Calculated properties

Ba2MgAg3In4 [No. 115]; r²SCAN; ΔH_f -0.36 eV per atom